DFT-r2SCAN gives La3Mg2Pd3In [Amm2, No. 38] a bare intraband plasma frequency ħω_p of 3.11 eV, a minimum unscreened ħω_p over polarizations of 2.32 eV, a lowest-energy plasmon of 10.64 eV, a −ε1/ε2 at 633 nm of 0.44, a fraction of incident sunlight absorbed by an opaque specimen of 40 % and a luminous transmittance of a 10 nm thick film of 34 %. DFT-r2SCAN gives Hf3Rh2Pd [Cmmm] a bare intraband plasma frequency ħω_p of 5.80 eV, a minimum unscreened ħω_p over polarizations of 5.27 eV, a lowest-energy plasmon of 12.12 eV, a −ε1/ε2 at 633 nm of 0.68, a fraction of incident sunlight absorbed by an opaque specimen of 37 % and a luminous transmittance of a 10 nm thick film of 49 %. DFT-r2SCAN predicts that Ca2Pd3Au4 [Fmmm, No. 69] has a bare intraband plasma frequency ħω_p of 4.32 eV, a minimum unscreened ħω_p over polarizations of 4.05 eV, a −ε1/ε2 at 633 nm of 0.42, a fraction of incident sunlight absorbed by an opaque specimen of 38 %, a luminous transmittance of a 10 nm thick film of 27 % and a width of the hyperbolic region of 0.00 eV. DFT-r2SCAN predicts that Ca2AlSi [Amm2, No. 38] has a bare intraband plasma frequency ħω_p of 2.58 eV, a minimum unscreened ħω_p over polarizations of 1.42 eV, a lowest-energy plasmon of 12.64 eV, an interband transition threshold of 0.38 eV, a fraction of incident sunlight absorbed by an opaque specimen of 55 % and a luminous transmittance of a 10 nm thick film of 33 %. DFT-r2SCAN predicts that Nb3Ge2 [P4/mbm, No. 127] has a bare intraband plasma frequency ħω_p of 3.74 eV, a minimum unscreened ħω_p over polarizations of 2.70 eV, a lowest-energy plasmon of 20.13 eV, a −ε1/ε2 at 633 nm of 0.06, a fraction of incident sunlight absorbed by an opaque specimen of 42 % and a luminous transmittance of a 10 nm thick film of 25 %. DFT-r2SCAN predicts that GdPdP [P63/mmc, No. 194] has a bare intraband plasma frequency ħω_p of 2.78 eV, a minimum unscreened ħω_p over polarizations of 2.04 eV, a lowest-energy plasmon of 16.30 eV, a fraction of incident sunlight absorbed by an opaque specimen of 56 %, a luminous transmittance of a 10 nm thick film of 30 % and a width of the hyperbolic region of 0.15 eV. DFT-r2SCAN gives CaAgIn5 [P4/mmm] a bare intraband plasma frequency ħω_p of 6.55 eV, a minimum unscreened ħω_p over polarizations of 5.71 eV, a lowest-energy plasmon of 11.30 eV, a −ε1/ε2 at 633 nm of 1.2, a fraction of incident sunlight absorbed by an opaque specimen of 22 % and a luminous transmittance of a 10 nm thick film of 22 %. DFT-r2SCAN gives Ba2Pt3Zn [Pmm2, No. 25] a bare intraband plasma frequency ħω_p of 3.31 eV, a minimum unscreened ħω_p over polarizations of 2.59 eV, a lowest-energy plasmon of 6.95 eV, a fraction of incident sunlight absorbed by an opaque specimen of 57 %, a luminous transmittance of a 10 nm thick film of 31 % and a width of the hyperbolic region of 0.00 eV.